compound; space group; method; hole mass (at 11° from b) [m_e]; hole mass (at 4° from [1−11]) [m_e]; hole mass (at 27° from [10−1]) [m_e]
Ni3Mo2O8(SeO3); P-1; r²SCAN+U; 1.6; 4.7; 43